Simulation summary

formula  space group  case  method  remark  result
unsupported 8-cation-layer (001) slab cleaved from ferroelectric o-HfO2 (Pca21)  -  polar axis along c, 2 H2O adsorbed on each surface and 1 H⁺ transferred from the positive to the negative surface per 26 Å² cell  PBEsol on r2SCAN+rVV10 geometries  not checked against measurements  specific surface energy (mean of both faces, relative to the crystal and free H2O at 0 K) -0.29 J m-2; E_form from bulk monoclinic P21/c and free molecular H2O at 0 K 0.4 meV per cation; total energy of the corresponding bulk phase relative to the bulk m-phase (P21/c) 60.0 meV per cation
diplatinum silicide(1 1 0)  I4/mmm  outer planes as cut: Si/Pt2/Si/Pt2 at depths of 0.0/1.4/2.8/4.2 Å, axes: 4.0 × 4.0 × 6.0 Å  rev-vdW-DF2  not checked against measurements  specific surface energy (at mid-range chemical potentials) 1.89 J m-2; specific surface energy (Si-poor limit) 2.24 J m-2; specific surface energy (Si-rich limit) 1.55 J m-2
a free-standing (110) film of 8 cation layers cut from polar orthorhombic (Pca21) Hf0.5Zr0.5O2  -  polar axis c, Hf and Zr in alternate planes, bare  r2SCAN+rVV10  not checked against measurements  specific surface energy (mean of both faces) 1.96 J m-2; relative energy ΔE referenced to monoclinic P21/c bulk 603.0 meV per cation; total energy of the corresponding bulk phase relative to the bulk m-phase (P21/c) 39.3 meV per cation; size of the vacuum-level shift from one face to the other 0.00 eV
a free-standing (011) film of 8 cation layers cut from non-polar orthorhombic (Pbcn) ZrO2  -  indexed on a 5.0 × 5.6 × 5.2 Å cell, with 2 H2O taken up on each face per 38 Å² cell  r2SCAN on r2SCAN+rVV10 geometries  the same calculation in r2SCAN+rVV10 missed its lab check; the Pbcn crystal isn't quite a minimum; it may have no barrier to the lower form; only metastable  specific surface energy (mean of both faces, relative to the crystal and free H2O at 0 K) 0.32 J m-2
a free-standing (010) film of 12 cation layers cut from θ (C2/m) Al2O3  -  indexed on a 11.8 × 2.9 × 5.6 Å cell, bare  r2SCAN on r2SCAN+rVV10 geometries  not checked against measurements  specific surface energy (mean of both faces) 2.06 J m-2; energy relative to the bulk α (corundum, R-3c) phase 397.0 meV per cation; energy of the crystal that it was cut from relative to the bulk α (corundum, R-3c) phase 54.6 meV per cation; size of the vacuum-level shift from one face to the other 0.14 eV
free-standing (0001) film of 5 cation layers cut from layered hexagonal (P63/mmc) AlN  -  indices defined for lattice constants 3.3, 3.3, 4.1 Å, nothing adsorbed  PBEsol on r2SCAN+rVV10 geometries  not checked against measurements  specific surface energy (mean of both faces) 0.96 J m-2; ΔE vs. bulk WZ (P63mc) 407.3 meV per cation; energy of the crystal that it was cut from relative to the bulk wurtzite (P63mc) phase 183.6 meV per cation; size of the vacuum-level shift from one face to the other 0.00 eV
a free-standing (100) film of 6 cation layers cut from brookite (Pbca) TiO2  -  indexed on a 9.2 × 5.4 × 5.1 Å cell, bare  one-shot HSE06 on r2SCAN+rVV10 orbitals and geometries  not checked against measurements  specific surface energy (mean of both faces) 0.97 J m-2
Cu-Al compound CuAl  C2/m  (3 1 0)-oriented surface, outer planes as cut: Al/Cu/Al/Cu at depths of 0.0/0.3/0.7/0.9 Å, axes: 12.1 × 4.1 × 6.9 Å  r2SCAN+rVV10//rev-vdW-DF2  not checked against measurements  specific surface energy (at mid-range chemical potentials) 1.85 J m-2
vanadium disilicide(10-13)  P6_222  outer planes as cut: Si/V2/Si/Si2 at depths of 0.0/0.3/0.7/1.0 Å  RPBE//rev-vdW-DF2  not checked against measurements  specific surface energy (at mid-range chemical potentials) 2.45 J m-2
rhodium silicide Rh2Si  Pnma  (1 0 1)-oriented surface, outer planes as cut: Rh/Si/Rh/Rh at depths of 0.0/0.2/0.6/1.4 Å, axes: 5.5 × 3.9 × 7.4 Å  RPBE//rev-vdW-DF2  not checked against measurements  specific surface energy 1.89 J m-2